1. RhPtNiGa (space group F4̄3m), +1.5% biaxial strain parallel to (110): PBEsol density 13.26 g/cm³, mean distance to the nearest neighbour 2.561 Å, shortest distance from Rh to its first shell of neighbours 2.558 Å, longest distance from Rh to its first shell of neighbours 2.620 Å, strain normal to the (110) plane -1.425 %
2. SrMg4Ag5 (space group P4/mmm): PBEsol density 6.127 g/cm³, mean distance to the nearest neighbour 2.891 Å, lattice constant a 3.417 Å, lattice constant c 16.81 Å, mean distance from the Mg site to its 14 nearest neighbours 3.078 Å
3. Al₂Si₂O₇ (space group P2₁/m): r²SCAN density 3.281 g/cm³, mean distance to the nearest neighbour 1.649 Å, lattice constant a 4.645 Å, lattice constant b 6.954 Å, lattice constant c 7.283 Å, β of the conventional cell 107.1 ° [expt.: Al2Si2O7 (metakaolinite): density 2.6 g/cm³ (298 K)]
4. Ge₃S₅Se (space group R3): r²SCAN+rVV10 density 4.157 g/cm³, mean distance to the nearest neighbour 2.413 Å, lattice constant a 5.958 Å, lattice constant c 17.82 Å, mean distance from the Ge site to its 6 nearest neighbours 2.430 Å
5. Zr₄AlSiC₂ (space group P6̄m2): r²SCAN density 5.485 g/cm³, mean distance to the nearest neighbour 2.464 Å, lattice constant a 3.324 Å, lattice constant c 14.04 Å, mean distance from the Al site to its 12 nearest neighbours 3.182 Å
6. Fe2Co2Pt5Au3 (space group Cm): PBEsol density 17.29 g/cm³, mean distance to the nearest neighbour 2.627 Å, lattice constant a 7.703 Å, lattice constant b 7.732 Å, lattice constant c 6.105 Å, β of the conventional cell 108.4 °
7. CaLaY₂Te₄ (space group Imma), Imma ordering, 62% unlike pairs: r²SCAN density 5.755 g/cm³, mean distance to the nearest neighbour 3.142 Å, lattice constant a 8.889 Å, lattice constant b 12.61 Å, lattice constant c 8.930 Å
8. MgAgCd2Te4 (space group Ama2): r²SCAN density 5.312 g/cm³, mean distance to the nearest neighbour 2.787 Å, lattice constant a 9.069 Å, lattice constant b 9.174 Å, lattice constant c 13.04 Å, mean distance from the Cd site to its 4 nearest neighbours 2.825 Å
9. Pb₃ZnSTe₃ (space group R3m): r²SCAN density 5.976 g/cm³, mean distance to the nearest neighbour 2.839 Å, lattice constant a 4.352 Å, lattice constant c 55.99 Å, mean distance from the Pb site to its 4 nearest neighbours 3.089 Å
10. InScGe₂O₇ (space group C2), C2 ordering, 33% unlike pairs: r²SCAN density 4.932 g/cm³, mean distance to the nearest neighbour 1.815 Å, lattice constant a 10.66 Å, lattice constant b 8.793 Å, lattice constant c 6.613 Å, β of the conventional cell 115.1 °
11. Ni5IrGe3 (space group Amm2): PBEsol density 10.82 g/cm³, mean distance to the nearest neighbour 2.355 Å, lattice constant a 2.821 Å, lattice constant b 11.54 Å, lattice constant c 6.634 Å, mean distance from the Ir site to its 11 nearest neighbours 2.629 Å
12. RhCo₃C (space group Pm3̄m): PBEsol density 9.352 g/cm³, mean distance to the nearest neighbour 2.018 Å, lattice constant a 3.728 Å, mean distance from the C site to its 6 nearest neighbours 1.864 Å